## K2Cu3As4O12 (space group C2/m)
r2SCAN results
mean electron effective mass: 7.00 electron masses

## LaMgAuTe3 (space group P21/m)
r2SCAN+rVV10 results
mean electron effective mass: 0.25 electron masses

## MoO8RbV2 (space group P-1)
r2SCAN+U results
mean electron effective mass: 2.10 electron masses

## Ba2S5Sn (space group P21/c)
r2SCAN+rVV10 results
mean electron effective mass: 1.20 electron masses

## AgCa2F8La (space group I4/mmm)
r2SCAN results
mean electron effective mass: 0.64 electron masses

## RbTe4Y (space group P4/nbm)
r2SCAN+rVV10 results
mean electron effective mass: 0.60 electron masses

## CsSmHgTe3 (space group Cmcm)
r2SCAN+rVV10 results
mean electron effective mass: 0.33 electron masses

## Cl4F2NbRb2 (space group C2/m)
r2SCAN+rVV10 results
mean electron effective mass: 15.00 electron masses

## K5NaO2Se (space group P4/mmm)
r2SCAN+rVV10 results
mean electron effective mass: 0.54 electron masses

## RbKVSe2S (space group C2/m)
r2SCAN+rVV10 results
mean electron effective mass: 2.30 electron masses

## Rb2CuCoBr6 (space group P-1)
r2SCAN+U+rVV10 results
mean electron effective mass: 1.70 electron masses

## I4KRb2Tl (space group P2/m)
r2SCAN+rVV10 results
mean electron effective mass: 0.58 electron masses